barium cobalt silicide (Ba2Co5Si4) in No. 64 / PBE / volume per atom 16.7 Å³/atom
calcium magnesium hydride (CaMgH4) in No. 11, ε_biax = -0.75% in the (010) plane / PET-OMat-S (machine-learned potential) / E_strain 0.316 meV per atom / mean in-plane normal stress in the tension-positive convention -0.608 GPa